{"compound": "trigonal ordered AlAs0.5Sb0.5", "space_group": "P3m1, trigonal", "method": "PBE", "polycrystalline shear modulus in the Voigt-Reuss-Hill approximation [GPa]": 32.32, "E_Hill [GPa]": 81.34, "C11 [GPa]": 102.5, "C12 [GPa]": 36.31, "C13 [GPa]": 26.52, "C33 [GPa]": 121.0}
{"compound": "Pt6Ag5Au", "space_group": "I4/mmm", "method": "PET-OMat-S (machine-learned potential)", "polycrystalline shear modulus in the Voigt-Reuss-Hill approximation [GPa]": 39.15, "E_Hill [GPa]": 107.7, "frequency of the highest optical mode at Γ in the computed cell [cm^-1]": 172.4, "E_mix (ref. PtAu and PtAg, both P4/mmm) [meV per atom]": -15.00}
{"compound": "trigonal ordered Cd0.5Hg0.5Se0.5Te0.5", "space_group": "P3m1, trigonal", "method": "Stillinger-Weber (force field)", "polycrystalline shear modulus in the Voigt-Reuss-Hill approximation [GPa]": 20.36, "E_Hill [GPa]": 53.35, "C11 [GPa]": 74.38, "C12 [GPa]": 33.24, "C13 [GPa]": 31.49, "C33 [GPa]": 80.99}
{"compound": "orthorhombic Ru2CoCu", "space_group": "Pmmm, orthorhombic", "method": "SevenNet-l3i5 (machine-learned potential)", "polycrystalline shear modulus in the Voigt-Reuss-Hill approximation [GPa]": 66.46, "E_Hill [GPa]": 182.3, "Voigt-Reuss-Hill Poisson ratio ν_VRH": 0.371, "speed of sound (longitudinal, polycrystalline) [km s⁻¹]": 5.517, "transverse sound velocity vt of the polycrystalline aggregate [km s⁻¹]": 2.494, "ΘD (elastic) [K]": 359.7}
{"compound": "orthorhombic ordered W0.5Mo0.5SeTe", "space_group": "Pmn21, orthorhombic", "method": "PET-MAD-S 1.6+D3(BJ) (machine-learned potential)", "polycrystalline shear modulus in the Voigt-Reuss-Hill approximation [GPa]": 24.82, "E_Hill [GPa]": 61.72, "Voigt-Reuss-Hill Poisson ratio ν_VRH": 0.243}
{"compound": "HfTi2N3", "space_group": "I4/mmm", "method": "MACE-MPA-0 (machine-learned potential)", "polycrystalline shear modulus in the Voigt-Reuss-Hill approximation [GPa]": 142.6, "E_Hill [GPa]": 361.2, "C11 [GPa]": 471.7, "C12 [GPa]": 193.6, "C13 [GPa]": 144.3, "C33 [GPa]": 419.2}
{"compound": "triclinic In6Ga2BAl3Sb12", "space_group": "P1, triclinic", "method": "MACE-MPA-0 (machine-learned potential)", "polycrystalline shear modulus in the Voigt-Reuss-Hill approximation [GPa]": 19.63, "E_Hill [GPa]": 51.52, "frequency of the highest optical mode at Γ in the computed cell [cm^-1]": 413.3, "E_mix (ref. In2GaAlSb4 and In2BAlSb4, both Cm) [meV per atom]": -1.622}
{"compound": "Al2NP", "space_group": "R3m", "method": "PET-OMat-S+D3(BJ) (machine-learned potential)", "polycrystalline shear modulus in the Voigt-Reuss-Hill approximation [GPa]": 60.80, "E_Hill [GPa]": 155.3, "C11 [GPa]": 192.3, "C12 [GPa]": 54.26, "C13 [GPa]": 74.35, "C33 [GPa]": 276.2}
{"compound": "trigonal CsScMoWO8", "space_group": "P3m1, trigonal", "method": "PBE", "polycrystalline shear modulus in the Voigt-Reuss-Hill approximation [GPa]": 15.07, "E_Hill [GPa]": 37.06, "frequency of the highest optical mode at Γ in the computed cell [cm^-1]": 976.3, "E_mix (ref. CsScMo2O8 and CsScW2O8, both P-3m1) [meV per atom]": 0.034, "Voigt-Reuss-Hill Poisson ratio ν_VRH": 0.230, "speed of sound (longitudinal, polycrystalline) [km s⁻¹]": 3.342}
{"compound": "rhombohedral ordered PbS0.6Te0.4", "space_group": "R-3m, rhombohedral", "method": "PET-MAD-S 1.6 (machine-learned potential)", "polycrystalline shear modulus in the Voigt-Reuss-Hill approximation [GPa]": 24.23, "E_Hill [GPa]": 62.30, "C11 [GPa]": 79.57, "C12 [GPa]": 27.64, "C13 [GPa]": 38.74, "C33 [GPa]": 66.77}
{"compound": "monoclinic ordered Cd0.25Hg0.25Zn0.5Se0.75S0.25", "space_group": "Pm, monoclinic", "method": "PBEsol", "polycrystalline shear modulus in the Voigt-Reuss-Hill approximation [GPa]": 20.40, "E_Hill [GPa]": 54.80, "frequency of the highest optical mode at Γ in the computed cell [cm^-1]": 259.6, "E_mix (ref. CdHgZn2S4 and CdHgZn2Se4, both Pm) [meV per atom]": 16.88}
{"compound": "Ga2TeS2", "space_group": "P1", "method": "PET-OMAD-S (machine-learned potential)", "polycrystalline shear modulus in the Voigt-Reuss-Hill approximation [GPa]": 16.60, "E_Hill [GPa]": 41.35, "frequency of the highest optical mode at Γ in the computed cell [cm^-1]": 372.4, "E_mix (ref. Ga2S3 and Ga2Te3, both Cc) [meV per atom]": 31.29, "Voigt-Reuss-Hill Poisson ratio ν_VRH": 0.245, "speed of sound (longitudinal, polycrystalline) [km s⁻¹]": 3.362}
{"compound": "monoclinic ordered Sn0.4Ge0.6", "space_group": "Cm, monoclinic", "method": "PET-OMat-S (machine-learned potential)", "polycrystalline shear modulus in the Voigt-Reuss-Hill approximation [GPa]": 29.18, "E_Hill [GPa]": 72.09, "Voigt-Reuss-Hill Poisson ratio ν_VRH": 0.235, "empirical-model Hv [GPa]": 4.406}
{"compound": "monoclinic HfMoZrTi2N5", "space_group": "Cm, monoclinic", "method": "PET-OMAD-S (machine-learned potential)", "polycrystalline shear modulus in the Voigt-Reuss-Hill approximation [GPa]": 117.1, "E_Hill [GPa]": 305.5, "frequency of the highest optical mode at Γ in the computed cell [cm^-1]": 654.8, "Voigt-Reuss-Hill Poisson ratio ν_VRH": 0.304, "speed of sound (longitudinal, polycrystalline) [km s⁻¹]": 7.009, "transverse sound velocity vt of the polycrystalline aggregate [km s⁻¹]": 3.717}
{"compound": "orthorhombic ordered Nb0.8Ta0.2W0.4Mo0.6", "space_group": "Amm2, orthorhombic", "method": "PET-OMat-S (machine-learned potential)", "polycrystalline shear modulus in the Voigt-Reuss-Hill approximation [GPa]": 68.69, "E_Hill [GPa]": 186.4, "frequency of the highest optical mode at Γ in the computed cell [cm^-1]": 250.2, "E_mix (ref. Nb2WMo2 and Nb2WTa2, both Fmm2) [meV per atom]": -28.09, "Voigt-Reuss-Hill Poisson ratio ν_VRH": 0.356, "speed of sound (longitudinal, polycrystalline) [km s⁻¹]": 5.114}
{"compound": "monoclinic ordered Bi2S1.5Te1.5", "space_group": "Cm, monoclinic", "method": "MACE-MPA-0 (machine-learned potential)", "polycrystalline shear modulus in the Voigt-Reuss-Hill approximation [GPa]": 9.61, "E_Hill [GPa]": 24.62, "Voigt-Reuss-Hill Poisson ratio ν_VRH": 0.281, "speed of sound (longitudinal, polycrystalline) [km s⁻¹]": 2.157, "transverse sound velocity vt of the polycrystalline aggregate [km s⁻¹]": 1.191, "ΘD (elastic) [K]": 124.2}
{"compound": "tetragonal ordered Sc0.8In0.2N", "space_group": "I4/m, tetragonal", "method": "PET-OMAD-S (machine-learned potential)", "polycrystalline shear modulus in the Voigt-Reuss-Hill approximation [GPa]": 134.6, "E_Hill [GPa]": 328.9, "C11 [GPa]": 366.4, "C12 [GPa]": 111.9, "C13 [GPa]": 113.4, "C33 [GPa]": 362.4}
{"compound": "BiSbTe3", "space_group": "P2/m", "method": "PBE+D3(BJ)", "polycrystalline shear modulus in the Voigt-Reuss-Hill approximation [GPa]": 23.57, "E_Hill [GPa]": 58.36}
{"compound": "L10 NiPd", "method": "MEAM (force field)", "polycrystalline shear modulus in the Voigt-Reuss-Hill approximation [GPa]": 66.09, "E_Hill [GPa]": 177.5, "Voigt-Reuss-Hill Poisson ratio ν_VRH": 0.343, "speed of sound (longitudinal, polycrystalline) [km s⁻¹]": 5.140, "transverse sound velocity vt of the polycrystalline aggregate [km s⁻¹]": 2.515, "ΘD (elastic) [K]": 356.6}
{"compound": "rhombohedral Cu2ZrWO6", "space_group": "R-3, rhombohedral", "method": "PET-OMAD-S (machine-learned potential)", "polycrystalline shear modulus in the Voigt-Reuss-Hill approximation [GPa]": 71.59, "E_Hill [GPa]": 192.7, "C11 [GPa]": 353.1, "C12 [GPa]": 176.2, "C13 [GPa]": 156.6, "C33 [GPa]": 236.2}
{"compound": "triclinic ordered HfSnTe0.5S1.5Se2", "space_group": "P1, triclinic", "method": "PET-OMat-S (machine-learned potential)", "polycrystalline shear modulus in the Voigt-Reuss-Hill approximation [GPa]": 5.51, "E_Hill [GPa]": 13.60, "frequency of the highest optical mode at Γ in the computed cell [cm^-1]": 350.3, "E_mix (ref. HfSnS2Se2 and HfSnTe2Se2, both C2) [meV per atom]": 3.886, "Voigt-Reuss-Hill Poisson ratio ν_VRH": 0.234, "speed of sound (longitudinal, polycrystalline) [km s⁻¹]": 1.866}
{"compound": "AlPb3", "space_group": "Pm-3m", "method": "LAK", "polycrystalline shear modulus in the Voigt-Reuss-Hill approximation [GPa]": 6.67, "E_Hill [GPa]": 18.78, "frequency of the highest optical mode at Γ in the computed cell [cm^-1]": 60.46, "Voigt-Reuss-Hill Poisson ratio ν_VRH": 0.408, "speed of sound (longitudinal, polycrystalline) [km s⁻¹]": 2.231, "transverse sound velocity vt of the polycrystalline aggregate [km s⁻¹]": 0.878}
{"compound": "Ta2VN3", "space_group": "P-6", "method": "PET-MAD-S 1.6 (machine-learned potential)", "polycrystalline shear modulus in the Voigt-Reuss-Hill approximation [GPa]": 154.8, "E_Hill [GPa]": 388.2, "C11 [GPa]": 454.0, "C12 [GPa]": 220.3, "C13 [GPa]": 106.1, "C33 [GPa]": 595.5}
{"compound": "ZrSn3Si4S2O14", "space_group": "Pm", "method": "MACE-MPA-0 (machine-learned potential)", "polycrystalline shear modulus in the Voigt-Reuss-Hill approximation [GPa]": 36.92, "E_Hill [GPa]": 96.50, "frequency of the highest optical mode at Γ in the computed cell [cm^-1]": 989.6, "E_mix (ref. Zr2Si2SO7 and Sn2Si2SO7, both Cm) [meV per atom]": -6.092, "Voigt-Reuss-Hill Poisson ratio ν_VRH": 0.307, "speed of sound (longitudinal, polycrystalline) [km s⁻¹]": 5.479}
{"compound": "monoclinic ordered Cd0.75Zn0.25Se0.25S0.25Te0.5", "space_group": "Cm, monoclinic", "method": "PET-MAD-S 1.6 (machine-learned potential)", "polycrystalline shear modulus in the Voigt-Reuss-Hill approximation [GPa]": 16.87, "E_Hill [GPa]": 45.17, "frequency of the highest optical mode at Γ in the computed cell [cm^-1]": 253.9, "E_mix (ref. Cd3ZnSe2Te2 and Cd3ZnS2Te2, both Cmm2) [meV per atom]": 1.160, "Voigt-Reuss-Hill Poisson ratio ν_VRH": 0.339, "speed of sound (longitudinal, polycrystalline) [km s⁻¹]": 3.563}
{"compound": "rosiaite (lead metaantimonate)", "method": "PBEsol", "polycrystalline shear modulus in the Voigt-Reuss-Hill approximation [GPa]": 45.91, "E_Hill [GPa]": 119.8, "C11 [GPa]": 227.4, "C12 [GPa]": 113.3, "C13 [GPa]": 60.21, "C33 [GPa]": 102.3}
{"compound": "rhombohedral SrPb2Al3Ge3H3", "space_group": "R3, rhombohedral", "method": "PBEsol", "polycrystalline shear modulus in the Voigt-Reuss-Hill approximation [GPa]": 15.07, "E_Hill [GPa]": 41.20, "frequency of the highest optical mode at Γ in the computed cell [cm^-1]": 1302, "Voigt-Reuss-Hill Poisson ratio ν_VRH": 0.367, "speed of sound (longitudinal, polycrystalline) [km s⁻¹]": 3.471, "transverse sound velocity vt of the polycrystalline aggregate [km s⁻¹]": 1.591}
{"compound": "trigonal ordered CdSe0.375S0.125Te0.5", "space_group": "P3m1, trigonal", "method": "Stillinger-Weber (force field)", "polycrystalline shear modulus in the Voigt-Reuss-Hill approximation [GPa]": 24.80, "E_Hill [GPa]": 63.43, "C11 [GPa]": 81.13, "C12 [GPa]": 32.13, "C13 [GPa]": 28.99, "C33 [GPa]": 88.08}
{"compound": "monoclinic ordered Ba0.75Sr0.25ZrO3", "space_group": "Pm, monoclinic", "method": "SevenNet-l3i5 (machine-learned potential)", "polycrystalline shear modulus in the Voigt-Reuss-Hill approximation [GPa]": 77.51, "E_Hill [GPa]": 196.8, "frequency of the highest optical mode at Γ in the computed cell [cm^-1]": 776.5, "E_mix (ref. SrZrO3 and BaZrO3, both Pnma) [meV per atom]": 9.028, "Voigt-Reuss-Hill Poisson ratio ν_VRH": 0.269, "speed of sound (longitudinal, polycrystalline) [km s⁻¹]": 6.512}
{"compound": "monoclinic Hf4ZrTi2IrSi8", "space_group": "Pm, monoclinic", "method": "PET-OMat-S (machine-learned potential)", "polycrystalline shear modulus in the Voigt-Reuss-Hill approximation [GPa]": 75.51, "E_Hill [GPa]": 194.1, "frequency of the highest optical mode at Γ in the computed cell [cm^-1]": 413.5, "E_mix (ref. Hf4Ti3IrSi8 and Hf4Zr3IrSi8, both Pm) [meV per atom]": 0.066, "Voigt-Reuss-Hill Poisson ratio ν_VRH": 0.285, "speed of sound (longitudinal, polycrystalline) [km s⁻¹]": 5.465}
{"compound": "rhombohedral ordered In0.4Al0.6P0.6As0.4", "space_group": "R3m, rhombohedral", "method": "PET-MAD-S 1.6 (machine-learned potential)", "polycrystalline shear modulus in the Voigt-Reuss-Hill approximation [GPa]": 36.34, "E_Hill [GPa]": 92.56, "C11 [GPa]": 123.6, "C12 [GPa]": 44.58, "C13 [GPa]": 35.15, "C33 [GPa]": 136.3}
{"compound": "orthorhombic InGa5PSb5", "space_group": "Pmm2, orthorhombic", "method": "SevenNet-l3i5 (machine-learned potential)", "polycrystalline shear modulus in the Voigt-Reuss-Hill approximation [GPa]": 19.04, "E_Hill [GPa]": 48.59}